Simulation summary

Calculations on ordered Sr0.5Ca0.5TiO3 in I-42m with PET-OMAD-S+D3(BJ) (machine-learned potential) (remark: doubtful: the cell and its end members may not have kept one structure) yield an energy relative to the composition-weighted average of SrTiO3 and CaTiO3 in their I4/mcm forms of 5.962 meV/atom.